Formula, Space group, Case, Functional, γ_surf [J m⁻²]
TlInTeO₆, P4̄2₁m, (103) facet, r2SCAN+rVV10, 1.26